Simulation summary

| compound | space group | system | theory | remark | result |
|---|---|---|---|---|---|
| 2H-aluminum nitride | - | complex formed by lithium at the aluminum position and a missing nitrogen atom, charge +2, spin 1/2, about Cs symmetry, nucleus: Al with 4 N at 1.86 to 1.90 Å, 1.9 Å from the atom with the most spin, mean of 2 alike | HSE06 hybrid DFT | the isotropic part lacks core polarization | a_iso(²⁷Al) -26.2 MHz; b(²⁷Al) = (A∥ − A_iso)/2 1.04 MHz |
| pristine MgO (100) facet | - | Si atom (bonded to 3 H and N, and to O of the surface) of intact adsorbed SiH3(NMe2), coverage 0.71 × 10¹⁴ cm⁻² | PBEsol ΔSCF on r2SCAN+rVV10 geometries | its lab check passed, but had no case like this | binding energy Eb of the silicon 2p3/2 level with respect to the vacuum level of the surface without adsorbates (calibrated to one measured line) 105.26 eV |
| Si(110) with adsorbed H covering the rest of the surface | - | band of the Ge-H stretch of GeH3 bonded to Si (4 modes per cell) at the reacting site after the step Ge2H6(g) → GeH3* + GeH3* (at two top atoms that face each other across a trough (bare Si and bare Si)), 1.3 nm² supercell | r2SCAN+rVV10 | the product may have lower forms | intensity-weighted band center in the harmonic approximation 2135 cm^-1; anharmonicity-corrected wavenumber (Morse model) 2058 cm^-1; harmonic vibrational frequency upon H-to-D isotopic substitution 1518 cm^-1 |
| amorphous In2O3 | - | O atom (bonded to 3 In; 2.69 Å from the defect) at interstitial H (charge -1; as a hydroxyl; nearest metals In at 2.6 Å, In at 2.7 Å, In at 2.9 Å, In at 3.2 Å and In at 3.2 Å) | LAK on r2SCAN geometries | such values missed their lab check; a learned potential made the glass; metals trap two of the electrons, and in HSE06 such forms are almost never as stable as charge +1; includes a lasting rearrangement of the glass | C_Q(¹⁷O) 3.55 MHz |
| TiSi2 | Fddd | free-standing 1.24 nm thick (111) film, with a the shortest axis and c the longest, 20 atomic layers, both faces Si-terminated and cut 0.28 Å above the next Si layer, with 4.4 N atoms/nm² adsorbed in an ordered layer on the top face | PBEsol on rescaled r2SCAN geometries | - | DOS(EF) normalised by the number of atoms in the conductor 0.447 states/(eV atom) |
| amorphous gallium-zinc oxide (5:1 Ga:Zn) | - | Ga atom (bonded to 4 O; 3.82 Å from the defect) at interstitial H (charge +1; as a hydroxyl; nearest metals Ga at 2.4 Å, Zn at 2.5 Å, Ga at 3.0 Å, Ga at 3.1 Å and Ga at 3.2 Å) | r2SCAN meta-GGA | such values missed their lab check; a learned potential made the glass; the sign means little, as η is near 1 | ⁷¹Ga quadrupole coupling C_Q (eQV_zz/h) -16.7 MHz; electric-field-gradient (EFG) asymmetry η 0.99 |
| interstitial H in amorphous In-Ga-Sn-Zn oxide (In:Ga:Sn:Zn = 2:1:1:2) | - | 145-atom sample no. 2, Fermi level at the conduction band minimum, against ½H2 | HISS | a learned potential made the glass; not checked against measurements | site-minimum formation energy, charge +1 -0.71 eV; energy of formation at the most favourable site (charge -1, only the hydride included at -1) 1.01 eV; formation energy of the charge -1 defect at its most stable site as an OH group with two electrons trapped alongside 0.10 eV |
| the aqueous cleavage of the Si-Si bond of SiH2(SiH3)-SiH3 (a cluster model of silicon) by OH⁻ | - | 1 further explicit water, etchant at 1 mol/L, associative path | r2SCAN-D4/SMD//B3LYP-D4 | this method missed its lab check; the change with temperature is unreliable; the vibrations don't confirm a saddle; with so few waters the barrier may be far off | log10 of the Eyring rate constant per bond (s⁻¹) at 80 °C and 1 M etchant 6.9 |
| melt-quenched amorphous InGaZnO₄ (quench rate 3 K/ps) | - | In atom (neighbours O at 2.03, 2.10, 2.10, 2.29 and 2.36 Å; nearest metal Zn at 3.08 Å; 2.25 Å from the defect) at an O vacancy (charge +2; the missing O was bonded to 1 In and 1 Ga; nearest metals In at 2.3 Å, Zn at 2.9 Å, Ga at 3.1 Å, In at 3.2 Å and In at 3.3 Å) | LAK ΔSCF on r2SCAN geometries | not checked against measurements; a learned potential made the glass; includes a lasting rearrangement of the glass; without the cell's charged background, about 0.2 eV higher per unit of positive charge | In 3d BE shift vs. mean In BE of the defect-free film 0.66 eV |
| the product complex of the gas-phase protolysis RuCp2 + CH3C(O)OH → Ru(CH3C(O)O)Cp + CpH | - | singlet | ωB97X-D3(BJ) | - | entropy change from the isolated reactants at 298 K and 1 bar -153.7 J/(mol K); total Hirshfeld charge of the reactant 1 fragment 0.24 e |
| short-circuited HfN(111)/ZrO₂(001)/HfN(111) capacitor with a polar Pca2_1 film and N-terminated electrodes | - | NaCl-type HfN strained onto a film of 8 cation planes, sharp-interface monodomain model, polarization relative to the cubic CaF₂-type structure | RPBE on r2SCAN+rVV10 geometries | the same calculation in HSE06 missed its lab check; an electrode reconstructed | n-type Schottky barrier with polarisation pointing away from the interface 1.72 eV; n-type SBH (polarization into the interface) 1.88 eV; φBp at the interface where P points from the electrode into the film 2.23 eV; p-type SBH (polarization into the interface) 2.07 eV |
| Pb substituting for Ga in free-standing monolayer GaSe | - | - | rev-vdW-DF2 | not checked against measurements | neutral formation energy referenced to fcc Pb and solid Ga 1.71 eV |